Calculations on cubic Laves phase Au$_{2}$Pb (+1.6% biaxial strain in (001), no Poisson relaxation) with r²SCAN (remark: doubtful) yield an energy difference ΔE with respect to the unstrained lattice of 6.789 meV atom⁻¹.
Calculations on Cu$_{2}$Se (Cmcm) with r²SCAN yield a mass per unit volume of 6.397 g/cm^3, a mean nearest-neighbour distance of 2.326 Å, a length of lattice vector a of 4.027 Å, a b of 7.465 Å, a lattice constant c of 7.117 Å and an average of the 5 shortest interatomic distances from the Se site of 2.361 Å. Experimentally, Cu2Se (cubic, Fm-3m) has a density of 6.749 g/cm³ (303 K).